Simulation summary

Compound	Space group	Theory	Result
K₄Ti₂(O₂)₂F₈·H₂O	C2/c	HSE06	computed band gap 4.67 eV
Mn3Ta2S8	Pbam	r2SCAN	mean Bader charge (Mn) 1.07 e; mean Bader charge (Ta) 1.86 e; mean Bader charge (S) -0.86 e
Y₄Rh₃Zn intermetallic	P4/mmm	r2SCAN	bulk modulus 100 GPa
Cu2NiTe3	P21/m	r2SCAN+rVV10	computed band gap with spin-orbit coupling 0.00 eV